First-principles data

With SevenNet-l3i5 (machine-learned potential), we obtain for LaGaO3 in C2/m an energy of formation of -2.64 eV per atom.
With PBEsol, we obtain for AuBaTeF in P4/nmm, No. 129 an energy of formation of -1.90 eV per atom.
Calculations on Mo2S3Se in Cm with PBE+D3(BJ) yield an energy of formation of -0.94 eV per atom.
When PbLi (ζ) is measured, the formation enthalpy is -61.2 kJ/mol. Calculations on PbLi in Fd-3m, No. 227 with MACE-MPA-0 (machine-learned potential) yield an energy of formation of -0.16 eV per atom.
Calculations on MoW2Ta in P2/m, No. 10 with rSCAN (remark: doubtful: it includes the strain energy of another functional's geometry) yield an energy of formation of -0.08 eV per atom.
With PBE, we obtain for NbTaLi2O6 in P4/m, No. 83 (remark: doubtful: it includes the strain energy of another functional's geometry) an energy of formation of -2.57 eV per atom.
Calculations on AlGa3SbAs3 in Pm, No. 6 with PBEsol yield an energy of formation of -0.27 eV per atom.
Calculations on ordered Sn0.5Si0.5O2 in P63mc, No. 186 with PBE (remark: doubtful: it includes the strain energy of another functional's geometry) yield an energy of formation of -1.93 eV per atom.
With PBE, we obtain for MnNb4Si in P4/mcc, No. 124 an energy of formation of -0.24 eV per atom.
With PBE, we obtain for In5Y3N8 in Cmm2, No. 35 (remark: doubtful: it includes the strain energy of another functional's geometry) an energy of formation of -0.44 eV per atom.
With PBE+U, we obtain for CoLi2OF2 in P4/nmm, No. 129 an energy of formation of -2.49 eV per atom.
Calculations on ScTiPt2 in Amm2 with AM05 (remark: doubtful: it includes the strain energy of another functional's geometry) yield an energy of formation of -0.97 eV per atom.